Calculated properties

Ga8Si48Te7 (R3m, rhombohedral) was studied in r²SCAN+D4, where its sliding energy barrier equals 1.16 meV/Å².

Within DFT (r2SCAN), MgGaS2Cl (P-3m1, trigonal) is found to have a sliding energy barrier of 0.46 meV/Å² and an energy barrier for interlayer sliding at the more resistant gap if two exist of 0.82 meV/Å².